| formula | symmetry | case | functional | remark | highest zone-center phonon [cm-1] |
|---|---|---|---|---|---|
| B7NP6 | #119 | - | DFT-r2SCAN | without LO-TO splitting | 877 |
| SrMgF4 | I41/a | - | HISS | without LO-TO splitting | 523 |
| Cu4SbSn | #166 | - | PET-OMAD-S (machine-learned potential) | without LO-TO splitting | 234 |
| HfSe2 | #186 | - | optB88-vdW | without LO-TO splitting | 220 |
| BaO3P | #12 | - | MACE-MPA-0 (machine-learned potential) | without LO-TO splitting | 870 |
| half-Heusler ZrIrAs | F-43m | - | DFT-r2SCAN | without LO-TO splitting | 221 |
| BaScSe2 | #166 | - | vdW-DF3-opt2 | without LO-TO splitting | 221 |
| AuMgSe4Zn2 | #121 | (001) in-plane biaxial strain of +2.4%, no out-of-plane cell relaxation | PET-OMAD-S (machine-learned potential) | without LO-TO splitting | 262 |
| CNNb4 | #164 | - | DFT-HSE06 | without LO-TO splitting | 646 |
| Si3Sn | #12 | - | DFT-PBEsol | without LO-TO splitting | 470 |
| FeLaO6Ra2 | #225 | - | DFT-PBEsol | not the ground state; without LO-TO splitting | 690 |
| GaPSe2Te2 | #1 | - | DFT-r2SCAN | without LO-TO splitting | 394 |